Calculated properties

| Crystal | Space group | System | Functional | Remark | Result |
|---|---|---|---|---|---|
| CrMnIrSi (chromium manganese iridium silicide) | F4̄3m | (110) facet, 6.2 Å film | DFT-PBEsol | doubtful | density of states within about 0.2 eV of the Fermi level 0.790 states/eV per atom; spin polarisation near the Fermi level 10.92 %; largest spin moment on one atom 3.136 μB |
| ZrCoCu4 | F-43m | neutral Zr-on-Co antisite, 24-atom cell | DFT-PBEsol | doubtful | net spin moment of the cell 0.662 μB |
| In5AlP4Sb2 | Pm | - | PET-OMAD-S (machine-learned potential) | - | volume 27.4 Å³ per atom |
| intermetallic Y₃Co₂ | P3̄m1 | (0001) facet, 11.6 Å film | DFT-HSE06 | - | density of states within about 0.2 eV of the Fermi level 0.651 states/eV per atom |
| V₅Se₄ (vanadium selenide) | I4/m | - | HISS | - | density of states within about 0.4 eV of the Fermi level 0.452 states/eV per atom |
| Fe2CoNi4 | R3m | - | TM | - | density of states within about 0.4 eV of the Fermi level 1.076 states/eV per atom; spin polarisation near the Fermi level -60.58 %; largest spin moment on one atom 2.533 μB |
| AgCd₂GaTe₄ (silver cadmium gallium telluride) | I4̄2m | Ga-site In, 1 in 4 | GW (G0W0 from r²SCAN) | - | calculated widest gap near the Fermi level 1.149 eV; calculated gap between filled and empty levels 1.149 eV |
| FePd3 | R-3m | (11-20) surface, 4.1 Å film | DFT (LDA) | - | net moment 1.03 μB per atom |
| C₄CaMg₃O₁₂ | R32 | O-site Se (site 2 of 3), 1 in 24 | DFT-HSE06 | - | calculated widest gap near the Fermi level 4.538 eV; calculated gap between filled and empty levels 4.538 eV |
| intermetallic Ta₃Au₂ | I4/mmm | (001) facet, 15.2 Å film | DFT-HSE06 | doubtful: it includes the strain energy of another functional's geometry | surface energy 1.85 J/m² |
| AgZn₂AlSe₄ (silver zinc aluminum selenide) | I4̄2m | Se-site Sb, 1 in 16 | DFT-PBEsol | doubtful | calculated widest gap near the Fermi level 0.392 eV |
| intermetallic LaPtSn₂ | P2₁/m | Sn-site Al (site 1 of 3), 1 in 16 | HSE12s | - | density of states within about 0.4 eV of the Fermi level 0.317 states/eV per atom |
| Y3ScIn4 | P4/mmm | neutral Y vacancy (14-fold site), 32-atom cell | DFT-PBEsol | - | density of states within about 0.4 eV of the Fermi level 0.678 states/eV per atom |
| intermetallic Sr₂Au₃ZnGa₄ | P4̄m2 | - | r²SCAN+rVV10+SOC | - | density of states within about 0.4 eV of the Fermi level 0.423 states/eV per atom |
| rhombohedral Sb | R-3m | Y substituting for Sb, 6.25% Y | rMGGAC | - | density of states within about 0.4 eV of the Fermi level 0.106 states/eV per atom |
| intermetallic CuZnBi | Cmcm | ultrathin sheet, 1 layer | DFT-r2SCAN | - | density of states within about 0.2 eV of the Fermi level 0.232 states/eV per atom |